DFT results

DD-RSH-CAM with spin-orbit coupling gives In3GaO6 [Ia-3] a computed excess of the least direct gap over the band gap by DD-RSH-CAM of 0.08 eV.

rev-vdW-DF2 predicts that 1T-ZrS2 [P-3m1] has a computed least direct gap of 1.46 eV.

r2SCAN+rVV10 predicts that Ga10 La3 Li1 [Pmmm] has a formation energy of -0.62 eV/atom.

DFT-r2SCAN predicts that the (102) surface of LaZn4Ga3 [P4/mmm] (remark: on (102), N next to La, H to Ga and La) has a barrier to splitting adsorbed NH3 in r2SCAN of 1.30 eV, a barrier to splitting gaseous NH3 in r2SCAN of 0.42 eV and a transition-state energy for splitting NH3 in r2SCAN of 0.42 eV.